DFT-r2SCAN gives Ca2AgGa (P4/mmm) a calculated density of 4.348 g/cc, a mean nearest-neighbour (NN) spacing of 3.174 Å, a lattice parameter a of 5.219 Å, a unit cell dimension c of 3.614 Å and a ⟨d⟩ from the Ga site to its 8 NNs of 3.174 Å.